DFT results

Formula & Symmetry & Case & Functional & Remark & Result \\
\hline
MgCa$_{2}$AsSb(1 0 0) & Cmc2$_{1}$ & 8.8 Å thick film & PBEsol & - & ionization potential (IP) 3.80 eV \\
SnAu$_{2}$Ba$_{2}$As(11$\bar{2}$0) & P$\bar{6}$m2 & 4.6 Å thick film & PBEsol & - & near-Fermi-level density of states (DOS, window half-width ≈ 0.2 eV) 0.650 states/eV per atom \\
Cd5SSeTe3 & R3m & (11-20) surface, 8.9 Å film & PET-OMat-S (machine-learned potential) & - & surface energy 0.18 J m⁻² \\
Y$_{6}$AsN$_{2}$S$_{2}$(1 1 0) & C2/m & 10.6 Å thick film & HSE06 & doubtful: it includes the strain energy of another functional's geometry & surface energy 1.04 J m⁻² \\